First-principles data

Q: What does DFT (r2SCAN) give for hexagonal Ti₄CrAlN₂ (112̄0) in #187 (slab thickness = 7.3 Å) (remark: doubtful)?
A: The mean distance to the nearest neighbour is 2.154 Å, the distance between the film's outermost nuclei is 5.915 Å and the shortest distance between two atoms is 1.924 Å.

Task: estimate the DFT (r2SCAN) result for the (100) surface of TaW4Mo4 in I4/mmm (14.2 Å film).
Answer: mean distance to the nearest neighbour 2.676 Å, distance between the film's outermost nuclei 12.55 Å and shortest distance between two atoms 2.536 Å

Task: estimate the DFT (PBEsol) result for tetragonal Co₈Ga (001) in #139 (slab thickness = 5.2 Å).
Answer: mean distance to the nearest neighbour 2.405 Å, distance between the film's outermost nuclei 3.675 Å and shortest distance between two atoms 2.389 Å

Q: What does DFT (r2SCAN) give for trigonal WCuAl (0001) in #151 (slab thickness = 10.6 Å)?
A: The mean distance to the nearest neighbour is 2.569 Å, the distance between the film's outermost nuclei is 8.919 Å and the shortest distance between two atoms is 2.473 Å.

Q: What does DFT (r2SCAN) give for tetragonal MoPt (101) in #123 (slab thickness = 9.0 Å)?
A: The mean distance to the nearest neighbour is 2.640 Å, the distance between the film's outermost nuclei is 6.772 Å and the shortest distance between two atoms is 2.587 Å.

Task: estimate the DFT (r2SCAN) result for monoclinic Ta₂WMo₆ (110) in #12 (slab thickness = 8.4 Å).
Answer: mean distance to the nearest neighbour 2.597 Å, distance between the film's outermost nuclei 7.559 Å and shortest distance between two atoms 2.463 Å

Q: What does DFT (r2SCAN) give for monoclinic MgSc₅N₆ (010) in #12 (slab thickness = 4.7 Å)?
A: The mean distance to the nearest neighbour is 2.189 Å, the distance between the film's outermost nuclei is 3.121 Å and the shortest distance between two atoms is 2.168 Å.

Task: estimate the DFT (r2SCAN) result for the (001) surface of Cu2Ge in P4/nmm (11.9 Å film).
Answer: mean distance to the nearest neighbour 2.501 Å, distance between the film's outermost nuclei 9.607 Å and shortest distance between two atoms 2.417 Å

Task: estimate the DFT (r2SCAN) result for monoclinic Ir₂PtGe₄ (001) in #12 (slab thickness = 16.9 Å).
Answer: mean distance to the nearest neighbour 2.423 Å, distance between the film's outermost nuclei 14.57 Å and shortest distance between two atoms 2.364 Å

Task: estimate the r²SCAN+D3(BJ) result for a 2D sheet of monoclinic VMoNbS₆ in #8 (1 monolayer).
Answer: mean distance to the nearest neighbour 2.377 Å, height between the outermost atoms 3.147 Å, lattice constant a 3.230 Å and lattice constant b 16.74 Å

Task: estimate the DFT (PBEsol) result for a (10-10) film of Ni6Zn2Ge (about 12 Å thick (on the ordered crystal's own axes), with Pd for the outermost Ni).
Answer: mean distance to the nearest neighbour 2.410 Å, height between the outermost atoms 10.33 Å and distance from a replaced site to the nearest atom of the rest of the film 2.562 Å

Task: estimate the r²SCAN+D3(BJ) result for a 2D sheet of trigonal ZrCl in #164 (2L).
Answer: mean distance to the nearest neighbour 2.632 Å, height between the outermost atoms 15.27 Å and mean spacing of the layers 9.172 Å

Task: estimate the DFT (PBEsol) result for cubic CrRuIrGa (110) in #216 (slab thickness = 6.3 Å) (remark: not the ground state).
Answer: mean distance to the nearest neighbour 2.492 Å, distance between the film's outermost nuclei 4.794 Å and shortest distance between two atoms 2.381 Å

Q: What does DFT (r2SCAN) give for tetragonal MgLaZn₂In (100) in #119 (slab thickness = 6.6 Å)?
A: The mean distance to the nearest neighbour is 2.720 Å, the distance between the film's outermost nuclei is 4.681 Å and the shortest distance between two atoms is 2.409 Å.

Q: What does DFT (r2SCAN) give for tetragonal ThPd₂Ge₂ (100) in #139 (slab thickness = 6.4 Å)?
A: The mean distance to the nearest neighbour is 2.604 Å, the distance between the film's outermost nuclei is 4.751 Å and the shortest distance between two atoms is 2.434 Å.

Task: estimate the hybrid DFT (HSE06) result for the (001) surface of rock-salt KBr in Fm-3m (9.8 Å film).
Answer: mean distance to the nearest neighbour 3.310 Å, distance between the film's outermost nuclei 6.691 Å and shortest distance between two atoms 3.287 Å

Q: What does DFT (r2SCAN) give for the (10-10) surface of wurtzite InN in P63mc (9.2 Å film)?
A: The mean distance to the nearest neighbour is 2.099 Å, the distance between the film's outermost nuclei is 7.177 Å and the shortest distance between two atoms is 2.045 Å.

Q: What does hybrid DFT (HSE06) give for trigonal RbPtO₆I (112̄0) in #149 (slab thickness = 10.4 Å)?
A: The mean distance to the nearest neighbour is 1.958 Å, the distance between the film's outermost nuclei is 10.26 Å and the shortest distance between two atoms is 1.753 Å.

Q: What does DFT (r2SCAN) give for tetragonal BaSn₂Ge₂ (100) in #139 (slab thickness = 9.8 Å)?
A: The mean distance to the nearest neighbour is 2.952 Å, the distance between the film's outermost nuclei is 7.253 Å and the shortest distance between two atoms is 2.699 Å.

Q: What does DFT (PBEsol) give for a (110) film of YScAuAg (about 10 Å thick, with Zn for the outermost Ag)?
A: The mean distance to the nearest neighbour is 2.834 Å, the height between the outermost atoms is 7.540 Å and the distance from a replaced site to the nearest atom of the rest of the film is 2.855 Å.

Q: What does DFT (PBEsol) give for a (110) slab of ZrAg₄ (approximately 14 Å thick, {210} in cubic notation, with copper replacing the outermost silver)?
A: The mean distance to the nearest neighbour is 2.780 Å, the height between the outermost atoms is 12.28 Å and the distance from a replaced site to the nearest atom of the rest of the film is 2.657 Å.

Q: What does hybrid DFT (HSE06) give for the (100) surface of Cd5HgTe6 in C2 (20.7 Å film)?
A: The mean distance to the nearest neighbour is 2.813 Å, the distance between the film's outermost nuclei is 19.02 Å and the shortest distance between two atoms is 2.777 Å.

Task: estimate the DFT (r2SCAN) result for cubic ScCo (110) in #221 (slab thickness = 8.7 Å).
Answer: mean distance to the nearest neighbour 2.644 Å, distance between the film's outermost nuclei 6.608 Å and shortest distance between two atoms 2.625 Å

Q: What does DFT (r2SCAN) give for the (11-20) surface of Y4ZnC2Bi in P-6m2 (9.1 Å film)?
A: The mean distance to the nearest neighbour is 2.444 Å, the distance between the film's outermost nuclei is 8.499 Å and the shortest distance between two atoms is 2.287 Å.